With DFT (LDA), we obtain for MgBeSnPbP2As2 (P1) (remark: doubtful: it includes the strain energy of another functional's geometry) a mixing energy relative to MgBeSn2P2As2 and MgBePb2P2As2 in the P1 structure of -4.676 meV per atom.